{"compound": "Al", "space_group": "Fm-3m", "system": "W on Al's site, 108-site supercell", "method": "r2SCAN", "Bader charge on W [e]": -3.77, "nearest W–Al separation [Å]": 2.78, "displacement of W from the ideal lattice site [Å]": 0.00, "W coordination number (CN)": 12, "relaxation volume ΔV_rel [Å³]": -3.8, "hydrostatic component of the elastic dipole, Tr(P)/3 [eV]": -2.2}